DFT results

Formula & Space group & Theory & Result \\
\hline
ZnMgSi2O6 & R3, no. 146 & GGA-PBE & mass per unit volume 4.366 g/cm^3; average nearest-neighbor distance 1.832 Å; a 4.794 Å; cell parameter along the c axis 13.87 Å; mean interatomic distance between silicon and its 6 nearest neighbouring atoms 1.813 Å \\
Au3AgMg4 & Im-3m, no. 229 & GGA-PBEsol & mass per unit volume 9.546 g/cm^3; average nearest-neighbor distance 2.822 Å; a 6.518 Å; mean interatomic distance between gold and its 8 nearest neighbouring atoms 2.822 Å; mean interatomic distance between silver and its 8 nearest neighbouring atoms 2.822 Å \\
Al3ScY2N6 & Pmmm, no. 47 & GGA-PBE & mass per unit volume 4.647 g/cm^3; average nearest-neighbor distance 2.226 Å; a 3.188 Å; cell parameter along the b axis 4.527 Å; cell parameter along the c axis 9.600 Å; mean interatomic distance between scandium and its 6 nearest neighbouring atoms 2.205 Å \\
In2ScY9N12 & C2/m, no. 12 & GGA-PBE & mass per unit volume 6.059 g/cm^3; average nearest-neighbor distance 2.393 Å; a 5.954 Å; cell parameter along the b axis 10.31 Å; cell parameter along the c axis 11.27 Å; β angle of the conventional unit cell 100.1 ° \\
SnHfZrPb3O9 & Pm, no. 6 & r²SCAN & mass per unit volume 8.972 g/cm^3; average nearest-neighbor distance 2.104 Å; a 5.926 Å; cell parameter along the b axis 4.120 Å; cell parameter along the c axis 9.233 Å; β angle of the conventional unit cell 108.7 ° \\
Al2Ga2InP5 & Cm, no. 8 & GGA-PBE & mass per unit volume 3.524 g/cm^3; average nearest-neighbor distance 2.396 Å; a 13.09 Å; cell parameter along the b axis 3.949 Å; cell parameter along the c axis 9.688 Å; β angle of the conventional unit cell 119.4 ° \\
ordered Cs0.25Rb1.75O & P-43m, no. 215 & GGA-PBEsol & mass per unit volume 4.286 g/cm^3; average nearest-neighbor distance 2.914 Å; a 6.754 Å; mean interatomic distance between rubidium and its 4 nearest neighbouring atoms 2.920 Å; mean interatomic distance between cesium and its 4 nearest neighbouring atoms 2.957 Å \\
In2AlScO6 & R3, no. 146 & GGA-PBEsol & mass per unit volume 5.825 g/cm^3; average nearest-neighbor distance 1.989 Å; a 5.295 Å; cell parameter along the c axis 14.01 Å; mean interatomic distance between scandium and its 6 nearest neighbouring atoms 2.133 Å; mean interatomic distance between aluminum and its 6 nearest neighbouring atoms 1.950 Å \\
MoCr2O9 & Cmmm, no. 65 & GGA-PBEsol & mass per unit volume 3.572 g/cm^3; average nearest-neighbor distance 1.805 Å; a 6.957 Å; cell parameter along the b axis 12.52 Å; cell parameter along the c axis 3.673 Å; mean interatomic distance between chromium and its 6 nearest neighbouring atoms 1.805 Å \\
Al2Ga2Se5S & Cm, no. 8 & GGA-PBEsol & mass per unit volume 4.794 g/cm^3; average nearest-neighbor distance 2.420 Å; a 16.03 Å; cell parameter along the b axis 3.765 Å; cell parameter along the c axis 7.284 Å; β angle of the conventional unit cell 102.2 ° \\
L12 AuPd3 & - & GGA-PBEsol & mass per unit volume 14.18 g/cm^3; average nearest-neighbor distance 2.775 Å; a 3.925 Å; mean interatomic distance between palladium and its 12 nearest neighbouring atoms 2.775 Å; mean interatomic distance between gold and its 12 nearest neighbouring atoms 2.775 Å \\
Cs2Mg2Cl3I3 & Pm & GGA-PBEsol & mass per unit volume 3.835 g/cm^3; average nearest-neighbor distance 2.854 Å; a 7.733 Å; cell parameter along the b axis 6.536 Å; cell parameter along the c axis 7.767 Å; β angle of the conventional unit cell 117.9 ° \\
Al3ZrHf4 & P-6m2, no. 187 & GGA-PBEsol & mass per unit volume 9.447 g/cm^3; average nearest-neighbor distance 2.971 Å; a 6.064 Å; cell parameter along the c axis 4.891 Å; mean interatomic distance between zirconium and its 12 nearest neighbouring atoms 3.038 Å; mean interatomic distance between aluminum and its 12 nearest neighbouring atoms 3.014 Å \\
GaScO3 & C2/m, no. 12 & GGA-PBE & mass per unit volume 4.433 g/cm^3; average nearest-neighbor distance 1.909 Å; a 12.97 Å; cell parameter along the b axis 3.198 Å; cell parameter along the c axis 6.013 Å; β angle of the conventional unit cell 102.4 ° \\
Cd3ZnMg2O6 & Cm, no. 8 & r²SCAN & mass per unit volume 5.437 g/cm^3; average nearest-neighbor distance 2.034 Å; a 17.90 Å; cell parameter along the b axis 3.367 Å; cell parameter along the c axis 5.870 Å; β angle of the conventional unit cell 109.1 ° \\
MgSrO4 & P2_1/c, no. 14 & GGA-PBEsol & mass per unit volume 4.101 g/cm^3; average nearest-neighbor distance 1.730 Å; a 5.130 Å; cell parameter along the b axis 4.932 Å; cell parameter along the c axis 5.634 Å; β angle of the conventional unit cell 92.00 ° \\
Ag2ScNaP2 & P-62m, no. 189 & GGA-PBE & mass per unit volume 5.186 g/cm^3; average nearest-neighbor distance 2.667 Å; a 6.784 Å; cell parameter along the c axis 8.328 Å; mean interatomic distance between phosphorus and its 9 nearest neighbouring atoms 2.788 Å \\
SnCSi4 & P1, no. 1 & GGA-PBEsol & mass per unit volume 3.732 g/cm^3; average nearest-neighbor distance 2.028 Å; a 6.389 Å; cell parameter along the b axis 6.409 Å; cell parameter along the c axis 6.409 Å; mean interatomic distance between tin and its 4 nearest neighbouring atoms 2.488 Å \\
Cu2SeSO8 & Amm2 & GGA-PBE & mass per unit volume 4.146 g/cm^3; average nearest-neighbor distance 1.645 Å; a 6.699 Å; cell parameter along the b axis 5.473 Å; cell parameter along the c axis 8.000 Å; mean interatomic distance between copper and its 6 nearest neighbouring atoms 2.134 Å \\
Zn3STe2 & C222 & GGA-PBEsol & mass per unit volume 5.394 g/cm^3; average nearest-neighbor distance 2.452 Å; a 5.844 Å; cell parameter along the b axis 17.47 Å; cell parameter along the c axis 5.831 Å; mean interatomic distance between sulfur and its 4 nearest neighbouring atoms 2.376 Å \\
HfTi4N5 & Immm & GGA-PBEsol & mass per unit volume 7.478 g/cm^3; average nearest-neighbor distance 2.112 Å; a 3.021 Å; cell parameter along the b axis 4.279 Å; cell parameter along the c axis 15.12 Å; mean interatomic distance between titanium and its 6 nearest neighbouring atoms 2.130 Å \\
Ga3AlIn2Sc2N8 & C2/m, no. 12 & GGA-PBEsol & mass per unit volume 6.595 g/cm^3; average nearest-neighbor distance 2.137 Å; a 10.66 Å; cell parameter along the b axis 6.250 Å; cell parameter along the c axis 6.168 Å; β angle of the conventional unit cell 125.1 ° \\
Na2TaNbO6 & R3 & GGA-PBE & mass per unit volume 5.626 g/cm^3; average nearest-neighbor distance 2.022 Å; a 5.543 Å; cell parameter along the c axis 13.84 Å; mean interatomic distance between sodium and its 6 nearest neighbouring atoms 2.518 Å \\
Pd3PtSe4S4 & P-1 & GGA-PBEsol & mass per unit volume 6.567 g/cm^3; average nearest-neighbor distance 2.293 Å; a 5.563 Å; cell parameter along the b axis 5.690 Å; cell parameter along the c axis 7.660 Å; mean interatomic distance between palladium and its 4 nearest neighbouring atoms 2.398 Å \\